Ba4Ag (space group I4/m) by r2SCAN → average Bader charge of Ba 0.42 e, average Bader charge of Ag -1.69 e
Cs2 Mo3 O19 P5 (space group #11) by r2SCAN+U → average Bader charge of Cs 0.93 e, average Bader charge of Mo 2.37 e, average Bader charge of P 3.89 e, average Bader charge of O -1.50 e
Na3 O2 Tl1 (space group #62) by r2SCAN → average Bader charge of Na 0.84 e, average Bader charge of Tl 0.34 e, average Bader charge of O -1.42 e
Ca4 P4 Si1 (space group #137) by r2SCAN → average Bader charge of Ca 1.45 e, average Bader charge of Si 1.84 e, average Bader charge of P -1.91 e